Computed values

monoclinic YSc₅P₆ in C2/m, (0 1 0) slab, 5.6 Å thick; N12; E_vac − E_F 4.01 eV
AgCu6 in Immm, (010) surface, 7.0 Å film; vdW-DF-cx; E_vac − E_F 4.21 eV
rock salt YS, (0 0 1) slab, 10.9 Å thick; r2SCAN+SOC; E_vac − E_F 2.33 eV
tetragonal Ta₄Rh₅ in I4/mmm, (1 0 0) slab, 12.6 Å thick; DFT (r2SCAN); E_vac − E_F 4.28 eV